Formula  Symmetry  Functional  Result  experimental value
K3CoF6  P2/m  r²SCAN+U  volumetric mass density 2.81 g/cm^3; decomposition energy ΔEd (compound minus competing phases) 51 meV per atom  K3CoF6 (phase not stated): density 3.11 g/cm³
trigonal Ge2Sb2Te5  -  r²SCAN+D4  volumetric mass density 6.28 g/cm^3; decomposition energy ΔEd (compound minus competing phases) 27 meV per atom  density 6.441 g/cm³ (trigonal, X-ray density)
Cs3Ag3P2  R-3m  DFT-r2SCAN  volumetric mass density 5.11 g/cm^3; decomposition energy ΔEd (compound minus competing phases) -54 meV per atom; E_coh 2.59 eV per atom  -
KCu3RuSe4  P2  DFT-r2SCAN  volumetric mass density 4.90 g/cm^3; decomposition energy ΔEd (compound minus competing phases) 167 meV per atom; E_coh 3.58 eV per atom; DOS(EF) 0.29 per eV per atom  -